2H-tungsten diselenide, V(W)–H(i) center, 2H polytype, at the measured lattice, charge -1, C2v symmetry | RPBE (remark: the ground state's spin is unsure; may depend on the cell's size and k-points) | average H–W bond length over 2 bonds to the defect H 1.867 Å